* pristine NiSi(010) in the Pnma setting with b as the smallest lattice parameter, C atom (bonded to N and 3 C; one of 2 alike) of intact adsorbed W(NtBu)2(NMe2)2, surface concentration Γ = 0.44 nm⁻²: RPBE ΔSCF on r²SCAN+rVV10 geometries (remark: not checked against measurements; the thin slab distorts; the surface is metastable, as it has a lower form; partly dissociated, with a bond stretched by over 18%) core-level C 1s binding-energy shift (relative to C bonded to N and 3 C in gaseous W(NtBu)2(NMe2)2, after adding the adsorbate-free surface's work function) -0.25 eV
* a-InGaZnO4 model prepared by cooling at 3 K/ps, O atom (bonded to 1 In, 2 Ga and 1 Zn; 3.07 Å from the defect) at interstitial H (charge +1; as a hydroxyl; nearest metals Ga at 2.5 Å, In at 2.7 Å, Ga at 2.9 Å, In at 3.1 Å and Zn at 3.1 Å): r2SCAN (remark: such values missed their lab check; a learned potential made the glass) ¹⁷O QCC (C_Q) -2.74 MHz, asymmetry parameter of the nuclear quadrupole interaction 0.68
* oxygen-vacancy–hydrogen complex near the interface of o-Hf0.5Zr0.5O2(100) grown on a-Al2O3, within non-crystalline Al2O3, 0.0 Å from interface no. 1: HSE06 (remark: one site in one model; a lower structure may be missing; the passivant doesn't stay bonded at the defect; binding against interstitial H probably comes from the glass's unlike sites, not an attraction; its depth differs with its charge; not checked against measurements) binding energy (positive if bound) relative to interstitial H 6.5 Å into the orthorhombic Hf0.5Zr0.5O2 (Fermi level at mid-gap of orthorhombic Hf0.5Zr0.5O2) 0.77 eV
* amorphous In-Ga-Zn oxide (In:Ga:Zn = 5:1:6), O atom (bonded to 3 In and 1 Zn; 3.98 Å from the defect) at interstitial H (charge +1; as a hydroxyl; nearest metals In at 2.5 Å, In at 2.6 Å, In at 2.7 Å, Ga at 2.7 Å and Zn at 3.0 Å): HSE06 on r²SCAN geometries (remark: such values missed their lab check; a learned potential made the glass) ¹⁷O QCC (C_Q) 2.22 MHz
* a single Au adatom on monolayer WS2: HSE06+D3(BJ)//r²SCAN+rVV10 (remark: the same calculation in r2SCAN+rVV10 missed its lab check on metal adatoms) adsorption energy relative to the free atom (negative = bound) -0.886 eV
* H3PO4-mediated hydrolytic scission of the Si–O bond in aqueous Si(OH)3-OZr(OH)3 (a molecular model of zirconium silicate), extra explicit waters: 3, etchant: 1 M, mechanism: associative: PBE0-D3(BJ)/SMD//B3LYP-D4 (remark: this method missed its lab check; includes the metal's uptake of water; the metal may hold too few waters; forms with a further bridge, which can be much lower, were left out) ΔG‡ for Si-O bond cleavage via TS3 measured from the separated reactants at 25 °C 25.1 kJ mol⁻¹
* Mo(110) without adsorbates, one impact of a neutral 75 eV Ar atom, normally incident, aimed 0.87 Å from a top-layer Mo atom and 0.84 Å from one 2.1 Å deep, substrate temperature 0 K, depths relative to the highest substrate atom, negative above it: r²SCAN molecular dynamics (remark: one trajectory, not a mean) kinetic energy of the impinging particle at a simulation time of 23.5 fs 35.45 eV, kinetic energy of the impinging particle at a simulation time of 41 fs 3.80 eV, kinetic energy of the impinging particle at a simulation time of 99.6 fs 1.82 eV, kinetic energy of the impinging particle at a simulation time of 159.3 fs 2.41 eV, kinetic energy of the impinging particle at a simulation time of 197.3 fs 2.42 eV
* reaction Ta(N(CH3)2)5(NH2)* + H* → Ta(N(CH3)2)4(NH2)* + HN(CH3)2* on N-terminated ε-TaN(10-11): harmonic transition-state theory on rev-vdW-DF2 (remark: this method missed its lab check on barriers; only an estimate, as no saddle converged) log10 of the forward reaction rate per site in s⁻¹ at unit coverages and 200 °C 9.3, log10 of the forward reaction rate per site in s⁻¹ at unit coverages and 300 °C 10.2, log10 of the forward reaction rate per site in s⁻¹ at unit coverages and 400 °C 10.9, lg(k_rev/s⁻¹) at 300 °C, site-normalised, unit coverages -5.6
* nitrided SiO2 on the polar faces of 4H-SiC, Si atom (bonded to 4 O at 1.57 to 1.79 Å; 2.8 Å from the defect's centre; 5.0 Å into the amorphous SiO2 from the interface at the C face (000-1) of 4H-SiC) at an O vacancy (charge +2; 2.3 Å into the amorphous SiO2 from the interface at the C face (000-1) of 4H-SiC) in a stack: PBEsol ΔSCF on HSE06 geometries (remark: atoms' shifts narrowly missed their lab check; one small model of the interface; the frozen core made Si's shifts 12% too large in test molecules) Si 2p ΔBE, final-state part (with defect minus without, same atom) 0.05 eV
* WSi2(112) surface reaction WOF4* → WOF3* + F* (tetragonal structure, Si-terminated slab, 14.5 at./nm² of preadsorbed Si), slab area 1.24 × 10⁻¹⁴ cm² per cell: rev-vdW-DF2 (remark: this method missed its lab check on clean surfaces' barriers; an adsorbed state may be short-lived; the search may have missed a lower arrangement of the layer) transition-state energy relative to the adsorbed reactant 0.35 eV
* reaction HfCp2Cl* → HfCpCl* + (Cp)* on Hf/N-terminated HfN(100): rev-vdW-DF2 (remark: this method puts whole depositions too far uphill) ΔE of reaction with adsorbates at infinite separation -0.41 eV
* α-cristobalite SiO2(101) with 2.4 OSiMe3 and 2.4 OH per nm², Hf atom (in a molecule with no bond to the surface; bonded to O and 11 C) of intact adsorbed Hf(MeCp)2Me(OMe), coverage 0.61 per nm²: PBEsol ΔSCF on r²SCAN+rVV10 geometries (remark: not checked against measurements; one of several forms of this termination; less sure for a transition metal in a compound) core-level Hf 4f7/2 binding-energy shift (relative to Hf bonded to O and 11 C in gaseous Hf(MeCp)2Me(OMe)) -0.76 eV
* 2H-MoSe2 (P63/mmc) with Tc on 4.17% of the Mo sites (6.7×10²⁰ cm⁻³), bulk layered crystal, periodic array of neutral dopants, at the undoped r2SCAN+rVV10 lattice, site symmetry mm2, no spin-orbit coupling: LAK on r²SCAN+rVV10 geometries (remark: not checked against measurements; another form is close in energy, and other methods may prefer it) calculated band centre of the majority-spin Tc d impurity band in the band gap above the VBM 0.60 eV, calculated Ed,min − EV for the majority-spin Tc d level in the gap 0.49 eV, calculated E_top(Tc d, majority spin, in gap) − E_VBM 0.66 eV, filling fraction of the majority-spin Tc d state in the bandgap 100 %, share on Tc of the majority-spin Tc d level in the gap 28 %
* Ta3N5 in Cmcm, Rh on Ta's site, on the 8f site with 6 N neighbours at a mean 2.09 Å: r2SCAN (remark: the spin is unsure) no. of unpaired electrons for defect charge -2 0.0
* planar-constrained hexagonal h-ZnO with 4.17% of the cations replaced by Na and 4.17% by In, stress-free, Zn44Na2In2O48 SQS supercell, one configuration: r²SCAN+rVV10 effective coordination number of zinc 4.4, average length of bonds to Zn 2.026 Å, effective coordination number of sodium 4.8, average length of bonds to Na 2.220 Å, effective coordination number of indium 4.9, average length of bonds to In 2.107 Å
* AlN(10-10) slab, initially bare, with Cl surface coverage of 2.2 atoms per square nanometre, periodic surface cell, 0.93 nm² in area: HSE06//r²SCAN+rVV10 surface-modification-induced change in vacuum level relative to the electrostatic potential at the slab center 1.20 eV
* amorphous In-Ga-Zn oxide (In:Ga:Zn = 2:1:3), O atom (bonded to 1 In and 3 Zn at 1.93 to 2.23 Å), defect-free, quenched sample 6: LAK on r²SCAN geometries (remark: such values missed their lab check; a learned potential made the glass) ¹⁷O QCC (C_Q) -2.64 MHz
* fluorinated bixbyite-type Y2O3(111) with 3.1 F atoms/nm² in bridge sites, C atom (in C3H9Si; bonded to 3 H and Si; C-Si 1.87 Å; one of 2 alike) of reacted SiMe3Cl (split into C3H9Si (on O) and Cl (on Y)), surface concentration Γ = 0.52 nm⁻²: r²SCAN ΔSCF on r²SCAN+rVV10 geometries (remark: its lab check passed, but had no case like this; other products may be lower) C 1s BE (vs. E_vac of the adsorbate-free surface, one-point calibration to experiment) 289.40 eV
* wurtzite GaN in P63mc, Fe on Ga's site next to O on N's site, charge 0, spin 2, about Cs symmetry, nucleus: Ga with 4 N at 1.91 to 1.97 Å, 3.18 Å from the atom with the most spin, mean of 2 alike: HSE06 (remark: the isotropic part lacks core polarization) ⁶⁹Ga isotropic hyperfine coupling 5.11 MHz, b(⁶⁹Ga) (axial hf term, A∥ = a + 2b) 0.63 MHz
* gaseous MoCl2I2: ωB97X-D3(BJ) electric dipole magnitude 0.53 D
* clean β-Si3N4(0001) surface, N atom (in C6H18N3Si; bonded to 2 C and Si, and to Si of the surface; N-C 1.49 Å, N-Si 2.09 Å, N-surface Si 1.80 Å) of reacted SiH(NMe2)3 (split into C6H18N3Si (on N and Si) and H (on N)), surface concentration Γ = 0.67 nm⁻²: HSE06 ΔSCF on r²SCAN+rVV10 geometries (remark: not checked against measurements; the surface is metastable, as it has a lower form; other products may be lower) N 1s core-level shift (CLS) referenced to N with 2 C and one Si as bonded neighbors in the free tris(dimethylamino)silane (3DMAS) molecule 1.22 eV
* zinc-blende GaAs in F-43m, no. 216, Cr_Ga defect, charge 0, spin 3/2, about C3v symmetry, nucleus: As with 3 Ga at 2.44 to 2.47 Å and 1 Cr at 2.46 Å, 2.46 Å from the atom with the most spin, mean of 3 alike: HSE06 (remark: the isotropic part lacks core polarization; in a test radical the isotropic part was over 25% off the all-electron value) ⁷⁵As isotropic hfcc -51.9 MHz, axial hyperfine interaction parameter b for ⁷⁵As (where A∥ = a + 2b) -17.2 MHz
* amorphous HfO2 with a surface OH density of 6.7 nm⁻², reaction O-AlMeCl* + H2O → O-AlCl(OH)* + CH4 (co-reactant's ligand exchange; following O-H* + AlMe2Cl → O-AlMeCl* + CH4; the grafted Al is bonded to one O and one OH of the surface), simulation box cross-sectional area: 1.19 nm2: rev-vdW-DF2//r²SCAN+rVV10 (remark: not checked against measurements; one patch of a glass that a learned potential made) energy change on reactant adsorption (adsorbed minus separated) -0.71 eV, reaction energy from separated reactants to separated products -1.68 eV, ΔE_rxn from separated reactants to products still adsorbed on the surface -1.94 eV, desorption energy E_des of the gaseous product 0.26 eV
* tetragonal SrTiO3, Mg_Ti–v_O center, charge +1, spin 1/2, on the O site with 4 Sr and 2 Ti at a mean 2.49 Å, about C1 symmetry, nucleus: Mg with 5 O at 1.94 to 2.01 Å, part of the defect, 4.21 Å from the atom with the most spin: DD-PBE0 on HSE06 geometries (remark: this charge is never the stable one; some of the distortion may be the host's own) ²⁵Mg quadrupolar coupling constant CQ 9.77 MHz, net unpaired spin inside the atomic Voronoi polyhedron 0.000 electrons